Computed values

When Y4SnPTe2 (Imma) (C2/m atomic arrangement with 46% mixed pairs) is calculated with r²SCAN+SOC (remark: doubtful: it includes the strain energy of another functional's geometry), the energy relative to the P2/m ordering with 46% unlike pairs is 0.665 meV atom⁻¹.
When Ti (Fm-3m) is calculated with r²SCAN, the vt (polycrystal) is 2.930 km s⁻¹ and the θD^el is 378.4 K. In experiments on Ti (P63/mmc), the transverse speed of sound is 3182 m/s, or 3.182 km/s (293 K). In experiments on Ti (phase not stated), the Debye temperature is 420 K (low temperature limit).
We ran GGA-PBEsol on Rb2InH5 (rubidium indium hydride) (P4/mmm) and found that its mean atomic volume is 18.9 Å3/atom.
We ran r²SCAN on MnNbO3 (manganese niobium oxide) (R-3c) and found that its net magnetization is 0.80 μB/atom.